Computed values

With r2SCAN+rVV10, we obtain for the reaction Cl* + H* → HCl(g) (recombinative desorption) at neighbouring atoms of two dimers in one row (Si-Cl and Si-H) on Si(001)-2×1, otherwise covered with H, at +1.5% in-plane strain (in-plane supercell area 2.44 nm²) a ZPE correction to the barrier of -0.08 eV and a change in the reaction energy on including ZPE, with the products fully separated of -0.08 eV.